Formula, System, Method, Remark, Result
α-cristobalite SiO2(101) with 4.9 single silanols per nm², "reaction O-SiH(NMe2)(OH)* + H2O → O-SiH(OH)2* + HNMe2 (co-reactant's ligand exchange; following O-H* + SiH(NMe2)3 → O-SiH(NMe2)2* + HNMe2 and then O-SiH(NMe2)2* + H2O → O-SiH(NMe2)(OH)* + HNMe2; the grafted Si is bonded to one O of the surface), 1.63 nm² cell", transition-state theory on HSE06-D3(BJ)//r2SCAN+rVV10 with a CCSD(T) cluster correction, r2SCAN+rVV10 missed its lab check on barriers; a higher saddle may lie on the way, "log10 surface reaction rate constant (s⁻¹, from the adsorbed state, 300 °C) 4.0; log10 surface reaction rate constant (s⁻¹, from the adsorbed state, 400 °C) 5.2"
otherwise H-covered Si(110), "reaction Cl* + H* → HCl(g) (recombinative desorption) at two top atoms that face each other across a trough (Si-Cl and Si-H), 1.25 nm² cell", transition-state theory on rev-vdW-DF2//r2SCAN+rVV10, r2SCAN+rVV10 missed its lab check on barriers; the products lie above the transition state, log10 of k in 1/s for the activated step at a temperature of 400 °C -6.0; log10 of k in 1/s for the activated step at a temperature of 600 °C -1.4; log10 of k in 1/s for the activated step at a temperature of 800 °C 1.5; log10 of k in 1/s for the activated step at a temperature of 1000 °C 3.5